Calculated properties

Q: What does HSE06 ΔSCF on r2SCAN+rVV10 geometries give for an N atom (in C2H6N; bonded to 2 C, and to Hf of the surface) of the adsorbed product of the step ZrCp(NMe2)3 → Zr(C5H5)(NMe2)2* + NMe2* on clean m-HfO2(-111) (surface coverage 0.76 nm⁻²) (remark: its lab check passed, but had no case like this; the product may have lower forms)?
A: The core-level N 1s binding energy (from the vacuum level of the adsorbate-free surface, calibrated to one measured line) is 402.15 eV.

Task: estimate the r2SCAN ΔSCF on r2SCAN+rVV10 geometries result for a surface N atom (bonded to 2 Si, and to Zn of the adsorbate; level with the adsorbate-free surface's top heavy atom; one of 2 alike) beside intact adsorbed ZnEt2 on pristine (10-10) facet of β-phase Si3N4 (surface coverage 0.76 nm⁻²) (remark: its lab check passed, but had no case like this; at best metastable, as a reacted form is lower).
Answer: core-level N 1s binding energy (from the vacuum level of the adsorbate-free surface, calibrated to one measured line) 401.48 eV, core-level N 1s binding-energy shift (relative to the substrate's own line) -2.04 eV, initial-state part of the N 1s shift (relative to the substrate's own line) -1.89 eV and final-state (screening) part of the N 1s shift (relative to the substrate's own line) -0.15 eV

Q: What does PBEsol ΔSCF on r2SCAN+rVV10 geometries give for an N atom (bonded to 2 C and Hf; N-C 1.45 to 1.46 Å, N-Hf 2.09 Å) of intact adsorbed HfCp(NMe2)3 on a-SiO2 (4.1 F/nm²) (surface coverage 0.69 nm⁻²) (remark: its lab check passed, but had no case like this; one small patch, and a learned potential made the glass; the surface is metastable, as it has a lower form)?
A: The core-level N 1s binding energy (from the vacuum level of the adsorbate-free surface, calibrated to one measured line) is 403.49 eV.

Task: estimate the r2SCAN ΔSCF on r2SCAN+rVV10 geometries result for a surface N atom (bonded to 3 Ga, and to C of the adsorbate; 0.1 Å above the adsorbate-free surface's top heavy atom) beside reacted hexafluoroacetylacetone (enol) (split into C5HF6O2 (on Ga and N) and H (on N)) on bare GaN(10-10) (coverage 1.01 per nm²) (remark: its lab check passed, but had no case like this; other products may be lower).
Answer: core-level N 1s binding energy (from the vacuum level of the adsorbate-free surface, calibrated to one measured line) 402.76 eV, core-level N 1s binding-energy shift (relative to the substrate's own line) 0.97 eV, initial-state part of the N 1s shift (relative to the substrate's own line) 0.65 eV and final-state (screening) part of the N 1s shift (relative to the substrate's own line) 0.32 eV